Computed values

compound	space group	theory	mean atoms-in-molecules (AIM) charge on Na [e]	mean atoms-in-molecules (AIM) charge on Mn [e]	mean atoms-in-molecules (AIM) charge on Sb [e]
tetragonal sodium manganese antimonide NaMnSb	P4/nmm, no. 129	r²SCAN	0.83	0.62	-1.45